Computed values

- MgO (Fm-3m), F on O's site next to a vacancy of Mg, charge +1, spin 1, about Cs symmetry, nucleus: F with 5 Mg at 2.08 to 2.20 Å, part of the defect, 4.32 Å from the atom with the most spin: DFT-HSE06 (remark: HSE06, which gave the structure, may spread the hole too far; in a test radical the isotropic part was over 25% off the all-electron value) principal value of A(¹⁹F) with the smallest magnitude -0.49 MHz, principal value of A(¹⁹F) with the second-largest magnitude -5.38 MHz, largest-magnitude principal value of the ¹⁹F hyperfine tensor -6.04 MHz, AFC^core(¹⁹F) -0.45 MHz
- wurtzite GaN (P63mc), Al on Ga's site next to interstitial F, charge 0, spin 1/2, about Cs symmetry, nucleus: F with 1 Al at 1.72 Å, part of the defect, 2.1 Å from the atom with the most spin: DFT-HSE06 (remark: this charge is never the stable one; in a test radical the isotropic part was over 25% off the all-electron value) principal value of A(¹⁹F) with the smallest magnitude 265 MHz, principal value of A(¹⁹F) with the second-largest magnitude 266 MHz, largest-magnitude principal value of the ¹⁹F hyperfine tensor 724 MHz, AFC^core(¹⁹F) -100 MHz